Calculated properties

AlN, Mo$_\text{Al}$ center, isotropic average, defect density 1e20 cm-3, +1 charge state, 2 unpaired spins, electron-phonon scattering not included / HSE06 (partly with r2SCAN force constants) + T-matrix and Boltzmann transport (remark: the same calculation in r2SCAN missed its lab check on dopants that give free carriers; leaves out scattering by the defect's spin or reorientation) / lattice thermal conductivity at 300 K with defect scattering from the mass difference only: 157 W/mK
3C-SiC [No. 216], Ir$_\text{C}$ center, +1 charge state, 1 × 10²⁰ defects per cm³, excluding phonon scattering by free carriers / PBEsol (partly with r2SCAN force constants) + T-matrix and Boltzmann transport (remark: the same calculation in r2SCAN missed its lab check on dopants that give free carriers; the defect's scattering is probably a little low; from a small supercell, whose images affect the defect strongly) / phonon thermal conductivity k$_{ph}$ at 300 K for a Casimir length of 20 nm: 28.9 W/mK / phonon thermal conductivity k$_{ph}$ at 300 K for a Casimir length of 100 nm: 63.5 W/mK / phonon thermal conductivity k$_{ph}$ at 300 K for a Casimir length of 1000 nm: 103 W/mK
cubic diamond (C), Cl$_\text{i}$ center, defects of charge -1, ignoring scattering from mobile carriers / PBEsol (partly with r2SCAN force constants) + T-matrix and Boltzmann transport (remark: the same calculation in r2SCAN missed its lab check on dopants that give free carriers; from a small supercell, whose images affect the defect strongly) / 300 K lattice thermal conductivity at a defect density of 1E17 cm-3: 2300 W/mK / phonon thermal conductivity at 300 K and a defect density of 1 × 10¹⁸ cm⁻³: 2150 W/mK / lattice thermal conductivity (LTC) with 1 × 10^19 defects/cm^3 at T = 300 K: 1480 W/mK / κ$_{ph}$ (T = 300 K, N$_{def}$ = 1 × 10²⁰ cm⁻³): 595 W/mK / lattice thermal conductivity at 300 K for a defect concentration of 1 × 10²¹ cm⁻³: 212 W/mK
ZnInGaO$_4$ [No. 160], As$_\text{Ga}$ center, ordered cell, q = +2, no phonon-electron scattering, n$_{def}$ = 1e20 cm⁻³, isotropic average / HSE06 (partly with r2SCAN force constants) + T-matrix and Boltzmann transport (remark: the same calculation in r2SCAN missed its lab check on dopants that give free carriers; the defect's scattering is probably a little low; the real, disordered material conducts heat much less well) / phonon thermal conductivity k$_{ph}$ at 300 K for a Casimir length of 20 nm: 5.25 W/mK / phonon thermal conductivity k$_{ph}$ at 300 K for a Casimir length of 100 nm: 9.36 W/mK / phonon thermal conductivity k$_{ph}$ at 300 K for a Casimir length of 1000 nm: 16.0 W/mK